Simulation summary

RhNi$_3$La$_2$Ge$_4$ (C222, orthorhombic), aluminum atom occupying a germanium lattice site (Al$_\text{Ge}$) (site 1 of 3), 1 out of 12 | optB88-vdW | N(E) within ~0.4 eV of E$_F$ 0.650 states/eV per atom
CoSc$_2$Si$_2$ (P4/mbm, tetragonal), neutral cobalt antisite on the silicon site (Co$_\text{Si}$), supercell of 30 atoms | DFT (r2SCAN) | N(E) within ~0.4 eV of E$_F$ 0.595 states/eV per atom | spin polarisation in the vicinity of the Fermi level -6.90 % | net magnetic moment of the simulation cell (spin only) 6.963 μ_B | maximum spin magnetic moment on a single atom 1.558 μ_B
ZnCoSb (F$\bar{4}$3m, cubic), neutral cobalt vacancy (V$_\text{Co}$), supercell of 24 atoms | DFT (LDA) | N(E) within ~0.4 eV of E$_F$ 0.727 states/eV per atom
Ag$_7$Rh (Fm$\bar{3}$m, cubic) | DFT (r2SCAN) | N(E) within ~0.4 eV of E$_F$ 0.412 states/eV per atom
MgYSc2Cu4 (R-3m), Zn substituting for Cu (11-fold site), 1 in 16 | DFT (r2SCAN) | N(E) within ~0.4 eV of E$_F$ 0.608 states/eV per atom
Mg6YSc3Co4 (Cm) | hybrid DFT (HSE06) | N(E) within ~0.4 eV of E$_F$ 0.372 states/eV per atom
Th3P4-type La$_3$Se$_4$, bromine atom occupying a selenium lattice site (Br$_\text{Se}$), 1 out of 16 | DFT (PBEsol) | N(E) within ~0.4 eV of E$_F$ 0.685 states/eV per atom
Pd$_8$Mo (I4/mmm, tetragonal) | DFT (PBEsol) | N(E) within ~0.4 eV of E$_F$ 0.941 states/eV per atom
Co$_2$CaSiGe (I4mm, tetragonal), arsenic atom occupying a silicon lattice site (As$_\text{Si}$), 1 out of 5 | optB86b-vdW | N(E) within ~0.4 eV of E$_F$ 0.559 states/eV per atom
rock salt HfC, gadolinium atom occupying a hafnium lattice site (Gd$_\text{Hf}$), 1 out of 16 | DFT (PBEsol) | N(E) within ~0.4 eV of E$_F$ 0.163 states/eV per atom | spin polarisation in the vicinity of the Fermi level 0.35 % | net magnetic moment of the simulation cell (spin only) 6.883 μ_B | maximum spin magnetic moment on a single atom 6.813 μ_B
Co$_4$Zr$_3$Ge$_2$Si$_2$ (Immm, orthorhombic) | DFT (PBEsol) | N(E) within ~0.4 eV of E$_F$ 0.689 states/eV per atom
Zn$_{12}$Ag$_3$Ti (P4/mmm, tetragonal), aluminum atom occupying a zinc lattice site (Al$_\text{Zn}$) (site 2 of 5), 4.17% Al-doped | DFT (LDA) | N(E) within ~0.4 eV of E$_F$ 0.320 states/eV per atom
In$_2$Ti$_6$N (P4/mmm, tetragonal), tin atom occupying a titanium lattice site (Sn$_\text{Ti}$) (14-fold site), 8.33% Sn-doped | DFT (PBEsol) | N(E) within ~0.4 eV of E$_F$ 1.159 states/eV per atom
Ni$_{15}$MnMg$_8$ (R$\bar{3}$m, rhombohedral) | DFT (PBEsol) | N(E) within ~0.4 eV of E$_F$ 0.868 states/eV per atom | maximum spin magnetic moment on a single atom 2.720 μ_B
Ag$_5$PdBa$_6$ (C2/m, monoclinic), neutral palladium self-interstitial (Pd$_\text{i}$), supercell of 36 atoms | DFT (r2SCAN) | N(E) within ~0.4 eV of E$_F$ 0.702 states/eV per atom
GeCr2VSe4S2 (P1) | BEEF-vdW | N(E) within ~0.4 eV of E$_F$ 0.424 states/eV per atom | spin polarisation in the vicinity of the Fermi level 63.12 % | maximum spin magnetic moment on a single atom 2.859 μ_B
Pt$_9$Hf$_2$Sc (P4/mmm, tetragonal), yttrium atom occupying a hafnium lattice site (Y$_\text{Hf}$), 1 out of 8 | DFT (PBEsol) | N(E) within ~0.4 eV of E$_F$ 0.402 states/eV per atom
Pt$_{12}$FeHf$_3$ (P4/mmm, tetragonal), neutral platinum vacancy (V$_\text{Pt}$) (site 5 of 5), supercell of 32 atoms | DFT (r2SCAN) | N(E) within ~0.4 eV of E$_F$ 0.371 states/eV per atom | spin polarisation in the vicinity of the Fermi level -16.75 % | net magnetic moment of the simulation cell (spin only) 9.732 μ_B | maximum spin magnetic moment on a single atom 3.693 μ_B
hexagonal MnCoGe (P63/mmc), Si substituting for Ge, 1 in 12 | hybrid DFT (HSE06) | N(E) within ~0.4 eV of E$_F$ 0.274 states/eV per atom | spin polarisation in the vicinity of the Fermi level -21.85 % | net magnetic moment of the simulation cell (spin only) 55.62 μ_B | maximum spin magnetic moment on a single atom 3.906 μ_B
Cu$_3$Ag$_3$Ru$_2$ (C2/m, monoclinic) | DFT (r2SCAN) | N(E) within ~0.4 eV of E$_F$ 0.730 states/eV per atom
AlCuRh$_{14}$ (P4/mmm, tetragonal) | r2SCAN+SOC | N(E) within ~0.4 eV of E$_F$ 1.238 states/eV per atom
In$_2$Zr$_9$Sc (P4/mmm, tetragonal) | MS0 | N(E) within ~0.4 eV of E$_F$ 1.068 states/eV per atom
SnTi$_2$TaSe$_8$ (P3m1, trigonal), neutral selenium vacancy (V$_\text{Se}$) (site 2 of 8), supercell of 36 atoms | DFT (r2SCAN) | N(E) within ~0.4 eV of E$_F$ 0.353 states/eV per atom
NbAu2 (I4/mmm), W substituting for Nb, 1 in 9 | vdW-DF2 | N(E) within ~0.4 eV of E$_F$ 0.691 states/eV per atom